Simulation summary

According to r2SCAN+rVV10, a single Re_ad on Si(111) with all top-layer Si atoms singly F-terminated (remark: an idealized termination) has a d_min(adatom–Si) at the saddle point of the lowest-energy hopping path of 2.22 Å, a height above the topmost atom of the clean surface at the saddle point of the lowest-barrier hop of -0.59 Å and an absolute Hirshfeld spin moment of the adatom at the saddle point of the easiest hop of 0.90 Bohr magnetons.